DFT results

We ran LAK on r²SCAN geometries on a Zn atom (bonded to 3 O; to 4 O without the defect; 2.57 Å from the defect) at an O vacancy (charge 0; the missing O was bonded to 2 Ga and 2 Zn; nearest metals Ga at 1.6 Å, Ga at 1.8 Å, Zn at 2.5 Å, Zn at 2.6 Å and Zn at 2.8 Å) in gallium zinc oxide (amorphous, 2 Ga per 1 Zn) (remark: such values missed their lab check; a learned potential made the glass) and found that its C_Q (e²qQ/h) of ⁶⁷Zn is 55.6 MHz. When a Zn atom (bonded to 4 O at 1.90 to 2.05 Å) in amorphous Ga-Zn oxide (Ga:Zn = 1:1) (defect-free, quenched sample 6) is calculated with DFT-r2SCAN (remark: such values missed their lab check; a learned potential made the glass), the C_Q (e²qQ/h) of ⁶⁷Zn is -22.4 MHz and the η_Q is 0.23. We ran HSE06 on r²SCAN geometries on a Zn atom (bonded to 4 O at 1.95 to 2.05 Å) (the highest in coupling of 3 such) in amorphous In-Ga-Zn-O (In:Ga:Zn = 1:1:4) (defect-free, quenched sample 5) (remark: such values missed their lab check; a learned potential made the glass) and found that its C_Q (e²qQ/h) of ⁶⁷Zn is 18.3 MHz. We ran LAK on r²SCAN geometries on a Zn atom (bonded to 4 O; 3.90 Å from the defect) (the lower in coupling of 2 such) at an O vacancy with one H 3.5 Å away (charge -1; as H on metal; the missing O was bonded to 1 In and 3 Zn; the metals nearest to the vacant site are Zn at 1.5 Å, Zn at 2.0 Å, Zn at 2.1 Å, In at 2.1 Å and In at 3.5 Å) in indium zinc oxide (amorphous, 1 In per 3 Zn) (remark: such values missed their lab check; a learned potential made the glass; it may ionize in a larger cell; metals trap two of the electrons, and in HSE06 such forms are almost never as stable as charge +1; the sign means little, as η is near 1) and found that its C_Q (e²qQ/h) of ⁶⁷Zn is -19.3 MHz. When a Zn atom (neighbours O at 1.90, 1.91 and 1.98 Å; nearest metal Zn at 3.03 Å; 3.19 Å from the defect) at interstitial H (charge +1; as a hydroxyl; nearest metals Zn at 2.5 Å, Zn at 2.6 Å, Zn at 2.6 Å, Zn at 2.7 Å and Zn at 2.7 Å) in gallium zinc oxide (amorphous, 1 Ga per 5 Zn) is calculated with HSE06 on r²SCAN geometries (remark: such values missed their lab check; a learned potential made the glass; includes a lasting rearrangement of the glass), the C_Q (e²qQ/h) of ⁶⁷Zn is 50.4 MHz and the η_Q is 0.23. When a Zn atom (bonded to 4 O; 3.79 Å from the defect) at an O vacancy (charge 0; the missing O was bonded to 1 In, 1 Ga and 1 Zn; nearest metals Ga at 1.7 Å, Zn at 1.8 Å, Zn at 2.6 Å, In at 2.9 Å and Ga at 3.7 Å) in amorphous In-Ga-Zn-O (In:Ga:Zn = 2:1:2) is calculated with DFT-r2SCAN (remark: such values missed their lab check; a learned potential made the glass), the C_Q (e²qQ/h) of ⁶⁷Zn is 22.9 MHz and the η_Q is 0.88. When a Zn atom (bonded to 4 O; 3.37 Å from the defect) at interstitial H (charge -1; as H on metal; nearest metals In at 1.8 Å, Zn at 1.8 Å, Zn at 2.8 Å, Zn at 2.9 Å and Zn at 3.0 Å) in indium zinc oxide (amorphous, 1 In per 5 Zn) is calculated with DFT-r2SCAN (remark: such values missed their lab check; a learned potential made the glass; usually not the lowest form at this charge), the C_Q (e²qQ/h) of ⁶⁷Zn is 24.5 MHz and the η_Q is 0.26. We ran DFT-r2SCAN on a Zn atom (bonded to 4 O at 1.96 to 2.06 Å) in indium zinc oxide (amorphous, 1 In per 2 Zn) (defect-free, quenched sample 3) (remark: such values missed their lab check; a learned potential made the glass; the sign means little, as η is near 1) and found that its C_Q (e²qQ/h) of ⁶⁷Zn is 11.6 MHz and its η_Q is 0.93. When a Zn atom (bonded to 3 O; to 4 O without the defect; 1.80 Å from the defect) at an O vacancy (charge 0; the missing O was bonded to 1 In and 2 Zn; nearest metals In at 1.2 Å, Zn at 1.8 Å, Zn at 1.8 Å, In at 3.4 Å and Zn at 3.5 Å) in indium zinc oxide (amorphous, 1 In per 1 Zn) is calculated with HSE06 on r²SCAN geometries (remark: such values missed their lab check; a learned potential made the glass), the C_Q (e²qQ/h) of ⁶⁷Zn is -15.8 MHz. We ran HSE06 on r²SCAN geometries on a Zn atom (bonded to 4 O; 2.61 Å from the defect) at interstitial H (charge +1; as a hydroxyl; nearest metals Zn at 2.5 Å, Ga at 2.5 Å, Zn at 2.6 Å, Zn at 2.9 Å and Zn at 3.1 Å) in gallium zinc oxide (amorphous, 1 Ga per 2 Zn) (remark: such values missed their lab check; a learned potential made the glass) and found that its C_Q (e²qQ/h) of ⁶⁷Zn is -32.8 MHz. We ran LAK on r²SCAN geometries on a Zn atom (bonded to 4 O; 2.40 Å from the defect) at interstitial H (charge -1; as a hydroxyl; nearest metals Zn at 2.4 Å, Ga at 2.5 Å, Ga at 2.5 Å, Ga at 2.6 Å and Zn at 3.3 Å) in amorphous In-Ga-Zn-O (In:Ga:Zn = 2:1:3) (remark: such values missed their lab check; a learned potential made the glass; metals trap two of the electrons, and in HSE06 such forms are almost never as stable as charge +1; includes a lasting rearrangement of the glass) and found that its C_Q (e²qQ/h) of ⁶⁷Zn is 39.7 MHz. We ran HSE06 on r²SCAN geometries on a Zn atom (bonded to 4 O; to 5 O without the defect; 2.58 Å from the defect) at an O vacancy holding one H (charge +1; as H on metal; the missing O was bonded to 1 Ga and 3 Zn; nearest metals Ga at 1.7 Å, Zn at 2.0 Å, Zn at 2.1 Å, Zn at 2.6 Å and Zn at 3.4 Å) in amorphous In-Ga-Zn-O (In:Ga:Zn = 1:3:6) (remark: such values missed their lab check; a learned potential made the glass) and found that its C_Q (e²qQ/h) of ⁶⁷Zn is 13.7 MHz. We ran DFT-r2SCAN on a Zn atom (bonded to 4 O at 1.91 to 2.03 Å) in gallium zinc oxide (amorphous, 5 Ga per 1 Zn) (defect-free, quenched sample 5) (remark: such values missed their lab check; a learned potential made the glass) and found that its C_Q (e²qQ/h) of ⁶⁷Zn is -18.7 MHz and its η_Q is 0.88. When a Zn atom (bonded to 5 O; to 4 O without the defect; 3.35 Å from the defect) at interstitial H (charge -1; as a hydroxyl; nearest metals Zn at 2.4 Å, In at 2.7 Å, In at 3.1 Å, Ga at 3.1 Å and Ga at 3.2 Å) in amorphous In-Ga-Zn oxide (In:Ga:Zn = 4:1:1) is calculated with LAK on r²SCAN geometries (remark: such values missed their lab check; a learned potential made the glass; it may ionize in a larger cell; metals trap two of the electrons, and in HSE06 such forms are almost never as stable as charge +1; includes a lasting rearrangement of the glass), the C_Q (e²qQ/h) of ⁶⁷Zn is 16.3 MHz. We ran HSE06 on r²SCAN geometries on a Zn atom (bonded to 5 O; 3.84 Å from the defect) at an O vacancy holding one H (charge +1; as H on metal; the missing O was bonded to 2 Ga and 2 Zn; nearest metals Zn at 1.7 Å, Ga at 1.9 Å, Ga at 2.3 Å, Zn at 2.4 Å and Ga at 3.4 Å) in amorphous In-Ga-Zn-O (In:Ga:Zn = 1:3:2) (remark: such values missed their lab check; a learned potential made the glass) and found that its C_Q (e²qQ/h) of ⁶⁷Zn is -9.4 MHz. We ran HSE06 on r²SCAN geometries on a Zn atom (neighbours O at 2.01, 2.06, 2.13 and 2.21 Å; H at 1.64 Å; nearest metal Ga at 2.86 Å; 1.64 Å from the defect) at an O vacancy with one H 2.9 Å away (charge -1; as H on metal; the missing O was bonded to 2 In, 1 Ga and 1 Zn; the metals nearest to the vacant site are Ga at 1.4 Å, In at 2.0 Å, In at 2.2 Å, Zn at 2.4 Å and Ga at 3.2 Å) in amorphous In-Ga-Zn-O (In:Ga:Zn = 3:1:1) (remark: such values missed their lab check; a learned potential made the glass; the structure isn't a minimum in HSE06; it may ionize in a larger cell; metals trap two of the electrons, and in HSE06 such forms are almost never as stable as charge +1) and found that its C_Q (e²qQ/h) of ⁶⁷Zn is 27.7 MHz and its η_Q is 0.67. When a Zn atom (bonded to 4 O; 3.63 Å from the defect) at an O vacancy holding one H (charge -1; as H on metal; the missing O was bonded to 1 In and 2 Ga; nearest metals Ga at 1.7 Å, Ga at 1.8 Å, In at 2.4 Å, Zn at 2.8 Å and Zn at 3.2 Å) in amorphous InGaZnO4 is calculated with DFT-r2SCAN (remark: such values missed their lab check; a learned potential made the glass; metals trap two of the electrons, and in HSE06 such forms are almost never as stable as charge +1), the C_Q (e²qQ/h) of ⁶⁷Zn is 24.1 MHz and the η_Q is 0.54. When a Zn atom (bonded to 4 O; 2.08 Å from the defect) at an O vacancy (charge 0; the missing O was bonded to 2 In and 1 Zn; nearest metals In at 1.5 Å, In at 1.9 Å, Zn at 2.1 Å, Zn at 3.6 Å and In at 3.6 Å) in indium zinc oxide (amorphous, 2 In per 1 Zn) is calculated with LAK on r²SCAN geometries (remark: such values missed their lab check; a learned potential made the glass; includes a lasting rearrangement of the glass), the C_Q (e²qQ/h) of ⁶⁷Zn is -20.4 MHz. When a Zn atom (bonded to 3 O; to 4 O without the defect; 2.60 Å from the defect) at interstitial H (charge -1; as H on metal; nearest metals Ga at 1.6 Å, Zn at 2.2 Å, Zn at 2.6 Å, Ga at 3.1 Å and Ga at 3.2 Å) in amorphous In-Ga-Zn-O (In:Ga:Zn = 1:2:1) is calculated with LAK on r²SCAN geometries (remark: such values missed their lab check; a learned potential made the glass; usually not the lowest form at this charge; includes a lasting rearrangement of the glass), the C_Q (e²qQ/h) of ⁶⁷Zn is 46.4 MHz. We ran DFT-r2SCAN on a Zn atom (bonded to 5 O at 1.99 to 2.21 Å) in amorphous In-Ga-Zn oxide (In:Ga:Zn = 3:2:1) (defect-free, quenched sample 8) (remark: such values missed their lab check; a learned potential made the glass) and found that its C_Q (e²qQ/h) of ⁶⁷Zn is 10.8 MHz and its η_Q is 0.57.